Calculated properties

Crystal  Case  Theory  Remark  Mean initial-state ΔE_B(O 1s) relative to the same atoms with no defect [eV]
amorphous In-Ga oxide (In:Ga = 1:2)  12 O atoms (those within 4 Å of the defect) at an O vacancy (charge 0; the missing O was bonded to 2 In and 1 Ga; nearest metals Ga at 1.4 Å, In at 2.1 Å, In at 2.5 Å, Ga at 2.9 Å and Ga at 3.3 Å)  DFT (r2SCAN)  not checked against measurements; a learned potential made the glass  0.05
a-Ga-Zn-O (cation ratio Ga:Zn = 1:5)  11 non-hydroxyl O atoms (those within 4 Å of the defect) at interstitial H (charge -1; as a hydroxyl; nearest metals Zn at 2.4 Å, Zn at 2.5 Å, Zn at 2.6 Å, Zn at 2.6 Å and Zn at 2.8 Å)  DFT (r2SCAN)  not checked against measurements; a learned potential made the glass; it may ionize in a larger cell; metals trap two of the electrons, and in HSE06 such forms are almost never as stable as charge +1; includes a lasting rearrangement of the glass; without the cell's charged background, about 0.2 eV higher per unit of positive charge  0.16
amorphous Ga-Zn oxide (Ga:Zn = 2:1)  12 O atoms (those within 4 Å of the defect) at an O vacancy (charge +2; the missing O was bonded to 2 Ga and 1 Zn; nearest metals Zn at 1.8 Å, Ga at 2.1 Å, Ga at 2.6 Å, Zn at 3.0 Å and Ga at 3.3 Å)  DFT (r2SCAN)  not checked against measurements; a learned potential made the glass; without the cell's charged background, about 0.2 eV higher per unit of positive charge  0.19
a-In–Ga–Zn–O with cation ratio In:Ga:Zn = 1:4:1  12 O atoms (those within 4 Å of the defect) at interstitial H (charge -1; as H on metal; nearest metals Ga at 1.6 Å, Ga at 2.1 Å, In at 3.1 Å, Ga at 3.3 Å and Ga at 3.4 Å)  DFT (r2SCAN)  not checked against measurements; a learned potential made the glass; usually not the lowest form at this charge; includes a lasting rearrangement of the glass; without the cell's charged background, about 0.2 eV higher per unit of positive charge  -0.04
a-In–Ga–Zn–O with cation ratio In:Ga:Zn = 3:1:2  20 O atoms (those within 4 Å of the defect) at an O vacancy with one H 3.6 Å away (charge -1; as H on metal; the missing O was bonded to 3 In and 1 Ga; the metals nearest to the vacant site are Zn at 1.5 Å, Ga at 1.6 Å, In at 2.5 Å, Zn at 2.8 Å and Zn at 3.5 Å)  DFT (r2SCAN)  not checked against measurements; a learned potential made the glass; it may ionize in a larger cell; metals trap two of the electrons, and in HSE06 such forms are almost never as stable as charge +1; without the cell's charged background, about 0.2 eV higher per unit of positive charge  -0.15
a-In–Ga–Zn–O with cation ratio In:Ga:Zn = 1:2:1  10 O atoms (those within 4 Å of the defect) at an O vacancy (charge +2; the missing O was bonded to 1 In, 1 Ga and 2 Zn; nearest metals Ga at 2.5 Å, In at 2.6 Å, Zn at 2.6 Å, Zn at 3.4 Å and Ga at 3.5 Å)  DFT (r2SCAN)  not checked against measurements; a learned potential made the glass; without the cell's charged background, about 0.2 eV higher per unit of positive charge  0.38
amorphous Ga-Zn oxide (Ga:Zn = 5:1)  18 O atoms (those within 4 Å of the defect) at an O vacancy holding two H (charge 0; as two H on metals; the missing O was bonded to 3 Ga; nearest metals Ga at 1.7 Å, Ga at 1.9 Å, Ga at 2.0 Å, Ga at 3.2 Å and Zn at 3.2 Å)  DFT (r2SCAN)  not checked against measurements; a learned potential made the glass; includes a lasting rearrangement of the glass  0.00
amorphous In-Ga-Zn oxide (In:Ga:Zn = 3:2:1)  11 non-hydroxyl O atoms (those within 4 Å of the defect) at interstitial H (charge +1; as a hydroxyl; nearest metals In at 2.6 Å, In at 2.7 Å, In at 2.7 Å, Ga at 2.8 Å and In at 3.0 Å)  DFT (r2SCAN)  not checked against measurements; a learned potential made the glass; without the cell's charged background, about 0.2 eV higher per unit of positive charge  0.06
amorphous Ga2O3  13 O atoms (those within 4 Å of the defect) at an O vacancy holding one H (charge +1; as H on metal; the missing O was bonded to 3 Ga; nearest metals Ga at 1.6 Å, Ga at 2.8 Å, Ga at 3.0 Å, Ga at 3.1 Å and Ga at 3.3 Å)  DFT (r2SCAN)  not checked against measurements; a learned potential made the glass; without the cell's charged background, about 0.2 eV higher per unit of positive charge  0.16
a-In-Zn-O (cation ratio In:Zn = 1:3)  18 non-hydroxyl O atoms (those within 4 Å of the defect) at an O vacancy holding two H (charge +2; as one H on metal and a hydroxyl; the missing O was bonded to 1 In and 3 Zn; nearest metals In at 1.9 Å, Zn at 2.2 Å, Zn at 2.2 Å, Zn at 2.3 Å and In at 3.3 Å)  DFT (r2SCAN)  not checked against measurements; a learned potential made the glass; without the cell's charged background, about 0.2 eV higher per unit of positive charge  0.15
a-In–Ga–Zn–O with cation ratio In:Ga:Zn = 3:1:1  13 O atoms (those within 4 Å of the defect) at interstitial H (charge -1; as H on metal; nearest metals Zn at 1.7 Å, In at 1.8 Å, Zn at 2.8 Å, Ga at 3.1 Å and In at 3.2 Å)  DFT (r2SCAN)  not checked against measurements; a learned potential made the glass; usually not the lowest form at this charge; without the cell's charged background, about 0.2 eV higher per unit of positive charge  -0.07
a-In–Ga–Zn–O with cation ratio In:Ga:Zn = 2:3:1  13 non-hydroxyl O atoms (those within 4 Å of the defect) at interstitial H (charge -1; as a hydroxyl; nearest metals In at 2.3 Å, Ga at 2.5 Å, Ga at 2.6 Å, Ga at 2.7 Å and Zn at 3.0 Å)  DFT (r2SCAN)  not checked against measurements; a learned potential made the glass; metals trap two of the electrons, and in HSE06 such forms are almost never as stable as charge +1; includes a lasting rearrangement of the glass; without the cell's charged background, about 0.2 eV higher per unit of positive charge  -0.20